DFT results

Au9CuNi2 (space group Cmmm, #65) by DFT-PBEsol => bulk modulus B_0 180 GPa